Simulation summary

orthorhombic Sb$_{2}$Se$_{3}$, Ni in an interstitial position by DFT-HSE06 (remark: a lower state may be missing; less sure for a partly filled d or f shell; this method missed its lab check) => transition level above valence band (+1/0) 1.26 eV, transition level below conduction band (+1/0) 0.18 eV